Computed values

DFT-LDA run on Ti2AgZn (P4/mmm), (110) surface, 8.0 Å film finished: magnetic moment per atom = 0.23 μ_B/atom
DFT (PBE) run on ferrite (iron), (110) surface plane, t_film = 22.0 Å finished: magnetic moment per atom = 2.26 μ_B/atom
PW91 run on CoCu3 (Pm-3m), (111) surface plane, t_film = 4.1 Å finished: magnetic moment per atom = 0.43 μ_B/atom
DFT-LDA run on 1T-chromium ditelluride (P-3m1), 2D form, 1-layer finished: magnetic moment per atom = 0.81 μ_B/atom
BLYP run on NaCl-type chromium monotelluride, (001) surface plane, t_film = 17.2 Å finished: magnetic moment per atom = 2.00 μ_B/atom
DFT (PBE) run on CoCrSi2 (P21), (001) surface plane, t_film = 13.7 Å finished: magnetic moment per atom = 0.34 μ_B/atom
r2SCAN+rVV10 run on ZnCuSn6O8 (I4mm) finished: magnetic moment per atom = 0.06 μ_B/atom
WC run on Mn2SbBi (P-6m2), (11-20) surface, 6.3 Å film finished: magnetic moment per atom = 1.81 μ_B/atom
DFT (PBEsol) run on Hf2MoWFe8 (P3m1) (remark: doubtful) finished: magnetic moment per atom = 0.18 μ_B/atom
DFT (PBEsol) run on rock-salt nickel monoxide, (001) surface plane, t_film = 4.1 Å (remark: not the ground state; doubtful) finished: magnetic moment per atom = 0.80 μ_B/atom
DFT (r2SCAN) run on La2ScTiO6 (I4/m) finished: magnetic moment per atom = 0.10 μ_B/atom
DFT (PBEsol) run on MnAlGe, (001) film, about 12 Å thick finished: magnetic moment per atom = 0.70 μ_B/atom